Within RPBE//rev-vdW-DF2, the reaction Mo(NH2)Cl4* + H* → Mo(NH2)Cl3* + HCl* on Mo/N-terminated β-Mo2N(001) (remark: this method puts whole depositions too far uphill) is found to have an energy of reaction with all species adsorbed separately of 1.28 eV.

Within r2SCAN+SOC + Boltzmann transport with a constant mean free path, AlLa3 (Pm-3m, No. 221) (r2SCAN structure) (remark: the same calculation in r2SCAN missed its lab check; the lattice has imaginary phonons at 295 K in one or more functionals) is found to have a 295 K Hall concentration (unsigned, from the mean Hall coefficient) of 5.62 ×10²² cm⁻³ and a Hall mobility per nm of mean free path at 295 K of 0.940 cm²/(V s).

An In atom (bonded to 5 O at 2.02 to 2.23 Å) in amorphous InGaZnO4 (cooled at 270 K/ps) (defect-free, quenched sample 6) was studied in r2SCAN with semicore states (remark: such values missed their lab check, which had only other elements; a learned potential made the glass), where its C_Q(¹¹⁵In) equals -311 MHz.

Within RPBE//rev-vdW-DF2, the CH2CH2OH/Mo(110) adsorption system (remark: the same calculation in rev-vdW-DF2 missed its lab check) is found to have a ΔE_form with CH4, H2O and H2 gases as the energy reference of 2.19 eV.

A C atom (bonded to 3 H and C; one of 5 alike) of intact adsorbed Nb(OEt)5 on α-cristobalite SiO2(101) surface with 4.9 single silanol groups per nm² (coverage 0.61 per nm²) was studied in r2SCAN ΔSCF on r2SCAN+rVV10 geometries (remark: its lab check passed, but had no case like this), where its C 1s core-level binding energy (CLBE, from the surface's pre-adsorption vacuum level, aligned to one measured peak) equals 289.78 eV.

the gas-phase ion-pair formation e⁻ + Ni(CO)3(OH2) → Ni(CO)2(OH2)⁻ (as loosely held pieces) + CO⁺ + e⁻ was studied in PBE0-D3(BJ)//ωB97X-D3(BJ) (remark: not checked against measurements; the double hybrid and the other functionals disagree), where its thermodynamic threshold energy at 0 K equals 14.50 eV.

Within r2SCAN + T-matrix and Boltzmann transport, a vacancy on B's site in BN (F-43m) (charge -3, no free-carrier scattering) (remark: this method missed its lab check on dopants that give free carriers; the defect's scattering is probably a little low; a lower structure may have been missed; this charge state may not be the stable one) is found to have a defect concentration for a 10% reduction in lattice thermal conductivity at room temperature of 8.9e+18 cm^-3 and a defect concentration for a 50% reduction in lattice thermal conductivity at room temperature of 1.3e+20 cm^-3.

Within r2SCAN-D4//ωB97X-D3(BJ), the gas-phase ion-pair formation e⁻ + IrFCl → IrF⁺ + Cl⁻ + e⁻ (remark: not checked against measurements) is found to have a thermodynamic threshold energy at 0 K of 10.19 eV.

the gas-phase dissociation SiF(NH2)3⁺ → SiF(NH2)2 + NH2⁺ was studied in ωB97M-V//ωB97X-D3(BJ) (remark: not checked against measurements), where its energy of dissociation at 0 K equals 7.04 eV.

Within harmonic transition-state theory on optB88-vdW//rev-vdW-DF2, the decomposition CH2CH(O)CH2NC* → CH2CHCH2NC* + O* over Ni-terminated δ-Ni2Si(100), indexed with b < a < c (remark: the same calculation in rev-vdW-DF2 missed its lab check on barriers) is found to have a decadic logarithm of the forward rate coefficient in s⁻¹ at 200 °C of 8.6, a decadic logarithm of the forward rate coefficient in s⁻¹ at 300 °C of 9.4, a decadic logarithm of the forward rate coefficient in s⁻¹ at 400 °C of 10.0 and a lg(k_rev/s⁻¹) at 300 °C, site-normalised, unit coverages of 2.4.

NH3 on fluorinated α-Al2O3(1-102) (8.2 terminal and 8.2 bridging F per nm²) (coverage 0.82 per nm², intact) was studied in r2SCAN+rVV10 (remark: the surface is metastable, as it has a lower form; a bond of the surface opens), where its net QTAIM charge of the adsorbate equals 0.08 e and its vacuum level shift upon adsorption equals -1.59 eV.

Within DFT-LDA, Ruddlesden-Popper Sr4Ti3O10 with 2 Al for Ti and 1 O vacancy in 2 formula units (lowest arrangement found, stress-free, space group Amm2, the ideal Ruddlesden-Popper cell's axes a ≤ b, single domain at 0 K and fixed strain) (remark: the same calculation in r2SCAN+rVV10 missed its lab check; its symmetry isn't settled) is found to have a mean static dielectric constant ε_0 of 38.3, an ε_s along a of 45.5, a static dielectric constant along b of 45.5 and a static permittivity parallel to the c axis of 24.0.

Within r2SCAN-D4/SMD//B3LYP-D4 with 12 explicit outer waters, the formation of [Zn(C2H3O3)(H2O)4]⁺ from [Zn(H2O)6]²⁺ and C2H3O3⁻ with release of 2 H2O in aqueous solution (ligand, in any protonation state: glycolate) (remark: the same calculation in ωB97M-V/SMD missed its lab check; the method's mean absolute error on like measurements is 1.9 log units) is found to have a log10 K_assoc at T = 25 °C of 6.6.

decomposition of adsorbed Al(CH2CHCH2)(CH3)2 to adsorbed Al(CH2CHCH2)(CH3) and adsorbed CH3 on Al/Ir-terminated IrAl(110) was studied in RPBE//rev-vdW-DF2 (remark: close to its periodic image, so may depend on the cell's size), where its activation barrier relative to the adsorbed reactant equals 0.42 eV and its E_TS relative to the gas-phase reactant equals -0.89 eV.

Within RPBE + defect scattering theory, off-center substitutional Cl at the Al site in Al3Cu2 (P-3m1, No. 164) (the 2d Al site) (remark: not checked against measurements) is found to have a Δρ_0,avg/c in the dilute limit of 25.5 μΩ cm per at.%.

MoCl5 adsorbed on a full inhibitor layer of acetylacetone (enol) (bound by Hacac → C5H7O2* + ½ H2; 2.5 per nm²), less one molecule per cell, on clean Ru(0001) (1.57 nm² cell) was studied in optB88-vdW//r2SCAN+rVV10 (remark: not checked against measurements), where its adsorption energy of the intact molecule, negative when bound equals -2.75 eV.

a near-interfacial O vacancy in the am-Al2O3/SnO(001) heterostructure (1.1 Å into the amorphous Al2O3 from interface 1, total charge +1, reaction: H in the O vacancy → the vacancy + H on a nearby anion) was studied in r2SCAN+rVV10 + transition-state theory with a kT/h prefactor (remark: one path at one site in one model; not checked against measurements), where its log10 of the forward rate constant (s⁻¹) from the ZPE-corrected barrier at 125 °C equals -13.1, its log10 of the forward rate constant (s⁻¹) from the ZPE-corrected barrier at 400 °C equals -2.3, its base-10 logarithm of the reverse rate constant (s⁻¹) including zero-point energy at 125 °C equals -3.7 and its base-10 logarithm of the reverse rate constant (s⁻¹) including zero-point energy at 400 °C equals 3.3.

Within ωB97M-V//ωB97X-D3(BJ), the gas-phase dissociation AlMe2(CH2tBu) → AlMe(CH2tBu) + CH3 (remark: not checked against measurements) is found to have a bond cleavage energy at 0 K of 3.63 eV.

Within r2SCAN meta-GGA, GaN (P63mc, No. 186) (wurtzite structure, under a constant hydrostatic pressure of 4 GPa, in shear on (0001) along [1-100], other stresses relaxed, stress and strain counted from the hydrostatic state) (remark: on a k-mesh that may miss the band edges) is found to have a computed band gap at 17.5% shear strain of 1.79 eV, a computed band gap at 21% shear strain of 1.65 eV, a computed band gap at 24.5% shear strain of 1.53 eV, a computed band gap at 28% shear strain of 1.42 eV, a computed band gap at 31.5% shear strain of 1.33 eV and a computed band gap at 33% shear strain of 1.30 eV.

Within RPBE//rev-vdW-DF2, the reaction AlH(EtCp)* → AlH* + (EtCp)* on Al/Co-terminated CoAl(110) (remark: may include the slab's own magnetism; no saddle, and the path may rise further) is found to have an E_max(proposed path) − E(adsorbed reactant) of 0.61 eV.

Na replacing Hf in ferroelectric orthorhombic HfO2 was studied in r2SCAN with HSE06 band edges + a polaron self-interaction correction (remark: a charge may not be stable), where its ZPL position for electron capture by a center of charge -2 equals 4.60 eV, its E_rel (e⁻ capture at q = -2) equals 1.29 eV, its average vibrational quantum for electron capture by a centre of charge -2 equals 53 meV, its Huang–Rhys factor (lower bound) for electron capture in the -2 charge state equals 24.3, its classical barrier for electron capture by multiphonon emission at a center of charge -2 equals 2.14 eV and its emission FWHM at room temperature for electron capture in charge state -2 equals 0.70 eV.

Within RPBE on rescaled r2SCAN geometries, Br trapped at a vacancy of Al in CuAl2 (I4/mcm) (Br next to 6 Al and 4 Cu, including the vacancy's formation, Br taken from Br2 gas, removed Al referred to the pure element) (remark: not checked against measurements) is found to have a solution energy E_sol excluding zero-point energy of 1.92 eV and a solution energy including r2SCAN zero-point energy of 1.93 eV.

The antiphase domain boundary on (110) in AlRu (Pm-3m, No. 221) (with a shift of 1/2[1-11], after sliding sideways from the ideal structure) was studied in PBEsol on r2SCAN geometries (remark: the same calculation in r2SCAN missed its lab check), where its fault energy per unit area equals 592 mJ/m².

Within B2GP-PLYP-D3(BJ)//ωB97X-D3(BJ), gaseous HfCl3(OH) (name: trichloro(hydroxo)hafnium) (remark: not checked against measurements) is found to have a vertical IP of 11.50 eV, an adiabatic ionization energy of 11.06 eV, an electron affinity E(optimized neutral) − E(optimized anion) of 0.59 eV and an anion vertical electron detachment energy (VEDE) of 2.08 eV.

Within LAK on r2SCAN geometries, a Ga atom (bonded to 4 O; 3.77 Å from the defect) at an O vacancy (charge +2; the missing O was bonded to 2 Ga and 1 Zn; nearest metals Zn at 2.2 Å, Ga at 2.3 Å, Ga at 2.3 Å, Ga at 3.0 Å and Ga at 3.2 Å) in amorphous In-Ga-Zn-O (In:Ga:Zn = 1:2:1) (remark: such values missed their lab check; a learned potential made the glass; the sign means little, as η is near 1) is found to have a ⁷¹Ga quadrupolar coupling constant C_Q of 7.3 MHz.

2H-MoS2 (P63/mmc) with Nb on 12.5% of the Mo sites (2.3×10²¹ cm⁻³) (bulk layered crystal, periodic array of neutral dopants, at the undoped r2SCAN+rVV10 lattice, site symmetry -6m2) was studied in r2SCAN+rVV10 (remark: not checked against measurements), where its average bond length around Nb equals 2.431 angstrom, its displacement of the Nb atom from its ideal lattice site equals 0.00 angstrom and its average nearest-neighbor distance of the replaced atom in the undoped crystal equals 2.405 angstrom.

The reaction H(g) + Cl* → HCl(g) (abstraction by a radical) at a surface Si atom at a step's edge on otherwise hydrogen-terminated 4H-SiC(000-1) surface with steps one bilayer high (a neighbouring Si bears H, 2.62 nm² cell) was studied in ωB97M-V//r2SCAN+rVV10 (remark: r2SCAN+rVV10 missed its lab check on barriers), where its ΔE‡ (from the adsorbed state) equals 0.74 eV, its transition-state energy relative to the separated reactants equals 0.76 eV, its E_a,rev (from adsorbed products) equals 0.47 eV and its overall energy barrier including desorption (largest rise from any state to a later one) equals 0.76 eV.

CH3C(CH3)O adsorbed on the N/Ti-terminated TiN(100) surface was studied in rev-vdW-DF2 (remark: this method missed its lab check on binding energies), where its Gibbs free energy change on adsorption (harmonic) at 200 °C and 10 Pa equals 0.44 eV, its Gibbs free energy change on adsorption (harmonic) at 300 °C and 10 Pa equals 0.72 eV and its Gibbs free energy change on adsorption (harmonic) at 400 °C and 10 Pa equals 1.01 eV.

A Ga atom (bonded to 4 O; 2.63 Å from the defect) at an O vacancy holding two H (charge 0; as two H on metals; the missing O was bonded to 1 In and 2 Ga; nearest metals Ga at 1.9 Å, In at 2.4 Å, In at 3.1 Å, Ga at 3.3 Å and Ga at 3.4 Å) in amorphous In-Ga oxide (In:Ga = 1:2) was studied in r2SCAN meta-GGA (remark: such values missed their lab check; a learned potential made the glass; includes a lasting rearrangement of the glass), where its ⁷¹Ga quadrupolar coupling constant C_Q equals -10.7 MHz and its η_Q equals 0.68.

Glide on (111) with slip vector 1/6[11-2] in Ge (Fd-3m, No. 227) (in the glide set, with 10×10²⁰ free electrons per cm³) was studied in r2SCAN meta-GGA, where its magnitude of the slip vector equals 2.318 angstrom.

Within transition-state theory on HSE06-D3(BJ)//r2SCAN+rVV10, the reaction O-H* + Hf(NMe2)4 → O-Hf(NMe2)3* + HNMe2 (Hf(NMe2)4 = tetrakis(dimethylamido)hafnium) at a full inhibitor layer of 3-hexyne (bound by hexyne + H* → C6H11*; 2.7 per nm²), less one molecule per cell, on amorphous TiO2 film surface with an areal OH density of 4.1/nm² (1.46 nm² cell, gas at 10 Pa) (remark: not checked against measurements; from a constrained structure, not a true saddle; one patch of a glass that a learned potential made; the separated products may be too high; the top may be a constrained point on the way into the layer; with estimated vibrations) is found to have a log10 of the net rate per site in s⁻¹ at 150 °C, ignoring competing reactions of 2.0, a log10 of the net rate per site in s⁻¹ at 250 °C, ignoring competing reactions of 1.0 and a log10 of the net rate per site in s⁻¹ at 350 °C, ignoring competing reactions of 0.3.

The O–vacancy complex in Au (Fm-3m, No. 225) (O next to 3 Au, including the vacancy's formation, O taken from O2 gas) was studied in PBEsol on rescaled r2SCAN geometries (remark: not checked against measurements), where its solution energy E_sol excluding zero-point energy equals 1.36 eV and its solution energy including r2SCAN zero-point energy equals 1.37 eV.